compound	symmetry	case	theory	result
zinc-blende GaAs	F-43m	As(Ga)-Te(As) pair, spin-1/2 defect with charge 0 in a roughly C_3v configuration	HSE06 hybrid DFT	net unpaired spin on all arsenic atoms combined 0.82 electrons; net unpaired spin on all gallium atoms combined 0.16 electrons; net unpaired spin on all tellurium atoms combined 0.02 electrons
low quartz (SiO2)	-	As(Si)-S(O) pair, 0 charge state, S = 1/2, symmetry close to C1	PBEsol on HSE06 geometries	net unpaired spin on all arsenic atoms combined 0.27 electrons; net unpaired spin on all oxygen atoms combined 0.30 electrons; net unpaired spin on all sulfur atoms combined 0.41 electrons; net unpaired spin on all silicon atoms combined 0.02 electrons